First-principles data

[DFT (LDA)] ordered Sc0.75In0.25N [#12], +2% biaxial strain in the (001) plane: atomic volume = 12 Å^3/atom
[DFT-PBE] ordered W0.5Mo0.5Ru3 [#187]: atomic volume = 14 Å^3/atom
[EAM (force field)] NiAg2Cu4 [I4mm], at 8 GPa (remark: doubtful: it relaxed to a cell whose proportions differ from the given one's by over 8%): atomic volume = 13 Å^3/atom
[DFT-PBEsol] zinc blende SnC [#216]: atomic volume = 16 Å^3/atom
[PET-OMAD-S (machine-learned potential)] Pb3 Si1 [#115]: atomic volume = 35 Å^3/atom
[SevenNet-0 (machine-learned potential)] ordered Sn2.5Ge0.5C2 [#160]: atomic volume = 18 Å^3/atom
[DFT-PBEsol] ordered In0.75Ga0.25Sb0.5As0.5 [#25]: atomic volume = 30 Å^3/atom
[PBE+D3(BJ)] GaAlAsSb [P3m1], +1.6% uniaxial strain along [0001]: atomic volume = 26 Å^3/atom
[SevenNet-l3i5 (machine-learned potential)] ordered Cd0.5Zn0.5Te [#156]: atomic volume = 33 Å^3/atom
[DFT-PBEsol] Be1 C1 O1 Si1 [#38]: atomic volume = 9 Å^3/atom
[DFT-PBEsol] Al1 Ga5 N6 [#157]: atomic volume = 11 Å^3/atom
[PET-OMat-S (machine-learned potential)] Al1 P3 Sc2 [#71]: atomic volume = 18 Å^3/atom